DFT results

* Ti3SiC [Cmcm]: DFT-r2SCAN dNN(Ti–C) 2.12 Å, dNN(Ti–Si) 2.62 Å
* Na3InAs2 [P2_1/c]: DFT-r2SCAN dNN(In–As) 2.68 Å, dNN(Na–As) 2.87 Å
* Ni7Rh2Cu2 [P-1]: DFT-r2SCAN distance between nearest nickel atoms 2.45 Å, dNN(Ni–Cu) 2.47 Å, dNN(Ni–Rh) 2.52 Å
* Zr4RhAg [Cmmm]: DFT-r2SCAN dNN(Zr–Ag) 2.91 Å, dNN(Zr–Rh) 2.91 Å
* HfNiGe2 [P4/nmm]: DFT-r2SCAN dNN(Ni–Ge) 2.37 Å, distance between nearest germanium atoms 2.68 Å, dNN(Hf–Ge) 2.80 Å
* W2Co5Rh [Amm2]: DFT-r2SCAN dNN(W–Co) 2.49 Å, dNN(Co–Rh) 2.50 Å, distance between nearest cobalt atoms 2.51 Å
* SrNi4Al8 [I4/mmm]: DFT-r2SCAN dNN(Ni–Al) 2.52 Å, dNN(Sr–Al) 3.00 Å
* C2H6NO4RbS2 [P2_1/c]: r2SCAN+rVV10 dNN(C–H) 1.09 Å, dNN(O–S) 1.46 Å, dNN(N–S) 1.58 Å, dNN(Rb–O) 2.86 Å